When electron-impact dissociative attachment of HfFCl3 gas forming HfFCl2 and Cl⁻ is calculated with B2GP-PLYP-D3(BJ)//ωB97X-D3(BJ) (remark: not checked against measurements), the thermochemical onset at 0 K is 1.75 eV.
When Ir single atom on free-standing 1L 1H-MoS2 with an opposite-face S divacancy at minimum separation, at 4% biaxial tensile strain is calculated with rev-vdW-DF2 on r²SCAN+rVV10 geometries (remark: the same calculation in r2SCAN+rVV10 missed its lab check), the adsorption energy at the most stable site, relative to the isolated atom (positive = bound) is 7.01 eV, the energy at the top of the pass-through barrier, relative to the atom far from the sheet is -6.62 eV, the energy at the most stable site relative to an adatom on the pristine sheet is -3.28 eV and the ETS for penetration vs. adatom on the pristine sheet is -2.89 eV.